r²SCAN+U gives HgMnF6 (R-3) a mh (∥ ab) of 6.5 m_0 and a hole mass parallel to the c-axis of 5.3 m_0.
r²SCAN gives SrPa4O10 (I4/mmm) a spectral reflectance R(λ) at 450 nm of 14 %, a spectral reflectance R(λ) at 550 nm of 10 %, a spectral reflectance R(λ) at 633 nm of 10 % and a spectral reflectance R(λ) at 650 nm of 9 %.
r²SCAN+U shifted to the HSE06 gap predicts that Bi₁₂CoO₂₀ (bismuth cobalt oxide) (No. 197) has a direct optical absorption coefficient α at λ = 589 nm of 0.00 per μm and a theoretical maximum power conversion efficiency of a 0.5 μm thick solar cell from direct absorption of 15.2 %.
r²SCAN+U predicts that CuNiPuO₆ (copper nickel plutonium oxide) (No. 102) has a density of states at the Fermi level with spin-orbit coupling of 0.12 per eV per atom.
r²SCAN predicts that Sc₂Ir₂Ga₃Ge (scandium iridium gallium germanide) (No. 8) has a 11 component of the elastic stiffness tensor in Voigt notation of 230 GPa, a 12 component of the elastic stiffness tensor in Voigt notation of 99.9 GPa, a 13 component of the elastic stiffness tensor in Voigt notation of 88.8 GPa, a 22 component of the elastic stiffness tensor in Voigt notation of 224 GPa, a 23 component of the elastic stiffness tensor in Voigt notation of 137 GPa and a 33 component of the elastic stiffness tensor in Voigt notation of 150 GPa.
r²SCAN+U predicts that MgCrBO₄ (No. 62) has a Cr 3d electron count per atom (filled states) of 4.1, a normalized first moment of the occupied Cr 3d projected density of states about the VBM of -2.03 eV, a B 2p electron count per atom (filled states) of 1.0, a normalized first moment of the occupied B 2p projected density of states about the VBM of -5.73 eV, an O 2p electron count per atom (filled states) of 5.1 and a normalized first moment of the occupied O 2p projected density of states about the VBM of -3.62 eV.
r²SCAN+rVV10 predicts that Ba8As5At (I-4) has a Vzz at the At nucleus of 7.40 ×10²¹ V/m² and an At quadrupolar asymmetry parameter ηQ of 0.00.
r²SCAN + spin-orbit coupling predicts that Li₂Sc₂ZrS₆ (lithium scandium zirconium sulfide) (No. 12) has an Eg (r2SCAN+SOC) of 1.62 eV.
r²SCAN gives Pd₃InAl intermetallic (No. 11) an Al 3p electron count per atom (filled states) of 1.9 and an Al 3p-band center vs. EF (occupied states) of -3.73 eV.
r²SCAN predicts that RhPTe (Pca21) has a hole effective mass along the b axis of 0.29 m_0, a hole mass along the a-axis of 0.29 m_0 and a hole mass parallel to the c-axis of 0.68 m_0.
r²SCAN+rVV10 predicts that AsTe (P-1) has a modulus of elasticity in shear of 9.6 GPa, a Young's modulus E of 24.5 GPa, a Poisson's ratio σ of 0.27, a density ρ of 5.39 g/cm^3, a bulk modulus −V(∂P/∂V) of 15.4 GPa and an A^U of 3.2.
r²SCAN gives Pd₅CuZn₆ intermetallic (No. 65) an imaginary dielectric function ε2 (interband only) at 3 eV of 8.1 and an imaginary dielectric function ε2 (interband only) at 5 eV of 7.1.
r²SCAN predicts that MoRh₇ intermetallic (No. 225) has a B0 of 287 GPa.
r²SCAN shifted to the HSE06 gap predicts that Na₅GeAs₃ (No. 14) has a static index of refraction (electronic only) of 2.92, a high-frequency relative permittivity of 8.51, a real refractive index (589 nm) of 3.35, an optical birefringence (λ → ∞) of 0.064, a birefringence Δn at 589 nm of 0.534 and a direct absorption edge (α = 1 μm⁻¹) of 1.36 eV.
r²SCAN+U predicts that MgAl₄VO₈ (magnesium aluminum vanadium oxide) (No. 160) has a maximum local spin magnetic moment μ_spin within a sphere of 2.16 μ_B.
r²SCAN gives CaSc(BO₃)₂ (No. 148) a ratio of absorption cross-section to particle volume for a small sphere suspended in water at wavelengths of 400 to 700 nm of 4.5 μm²/μm³ and a ratio of absorption cross-section to particle volume for a small sphere suspended in water at wavelengths of 700 to 1350 nm of 11 μm²/μm³.